m-hafnium oxide, S_O-Ti_Hf complex, charge -2, spin 1, on the O site with 3 Hf at a mean 2.08 Å, about C1 symmetry, nucleus: S with 1 Ti at 2.33 Å and 3 Hf at 2.36 to 3.07 Å, part of the defect, 2.33 Å from the atom with the most spin; hybrid DFT (HSE06); ³³S nuclear quadrupole coupling constant: -7.74 MHz; EFG asymmetry parameter η: 0.15; site spin magnetisation (Voronoi-cell integration): 0.027 electrons; atomic s spin population ρ_s (PAW sphere): -0.003 electrons; spin-up minus spin-down p occupation in the atom's PAW sphere: -0.013 electrons; d contribution to the site's PAW-sphere spin magnetisation: 0.011 electrons